Q: What does DFT-PBEsol give for cubic Ta2LiRbO6 in Fm-3m, No. 225?
A: The lowest ω_opt(Γ) (< 0 if imaginary) is -205.3 cm⁻¹, the average high-frequency dielectric constant is 5.553, the orientationally averaged refractive index in the long-wavelength limit is 2.356 and the birefringence Δn (ne − no) is 0.000.

Q: What does DFT-PBE give for tetragonal AlLaO3 in I4/mcm, No. 140?
A: The lowest ω_opt(Γ) (< 0 if imaginary) is -47.62 cm⁻¹.

Task: estimate the PBE+D3(BJ) result for tetragonal ordered AlP0.5As0.5 in P-4m2, No. 115.
Answer: lowest ω_opt(Γ) (< 0 if imaginary) 117.0 cm⁻¹

Task: estimate the PBE+D3(BJ) result for trigonal WSSe in P-3m1, No. 164 (uniaxial [1-100] strain of +1.2%).
Answer: lowest ω_opt(Γ) (< 0 if imaginary) 27.21 cm⁻¹

Task: estimate the DFT-PBE result for orthorhombic Sn3Co2Fe in Cmmm, No. 65 (remark: doubtful).
Answer: lowest ω_opt(Γ) (< 0 if imaginary) 68.64 cm⁻¹

Task: estimate the DFT-PBE result for tetragonal CuNaSe in P4/nmm, No. 129.
Answer: lowest ω_opt(Γ) (< 0 if imaginary) 44.78 cm⁻¹

Q: What does PBE+D3(BJ) give for α-SnO ((001)-plane biaxial strain: +3%, cell clamped out of plane)?
A: The lowest ω_opt(Γ) (< 0 if imaginary) is 102.2 cm⁻¹.

Task: estimate the GFN1-xTB (tight binding) result for hexagonal MoWS2Se2 in P-6m2, No. 187 (remark: doubtful: it relaxed to a cell whose proportions differ from the given one's by over 8%).
Answer: lowest ω_opt(Γ) (< 0 if imaginary) 24.33 cm⁻¹

Task: estimate the DFT-PBE result for WO3 in Pm-3m (-3% biaxial strain in the (110) plane) (remark: doubtful).
Answer: lowest ω_opt(Γ) (< 0 if imaginary) -309.1 cm⁻¹

Q: What does PET-OMat-S (machine-learned potential) give for monoclinic Ir3RuSi8 in C2/m, No. 12?
A: The lowest ω_opt(Γ) (< 0 if imaginary) is 71.45 cm⁻¹.

Task: estimate the DFT-PBEsol result for wurtzite MgO in P6_3mc, No. 186 (+1% (11-20) biaxial strain).
Answer: lowest ω_opt(Γ) (< 0 if imaginary) 184.4 cm⁻¹ and average high-frequency dielectric constant 3.017
Measurements on unstrained MgO (Fm-3m) find an electronic permittivity of 3 (square of refractive index).

Task: estimate the PET-OMat-S (machine-learned potential) result for trigonal PdPtNa4C4 in P-3m1, No. 164.
Answer: lowest ω_opt(Γ) (< 0 if imaginary) 42.03 cm⁻¹